Computed values

| Compound | Symmetry | Theory | Remark | Maximum zone-center phonon frequency (no LO-TO splitting) [cm⁻¹] |
|---|---|---|---|---|
| NiAg₂Al | F4̄3m | EAM (force field) | without LO-TO splitting | 212 |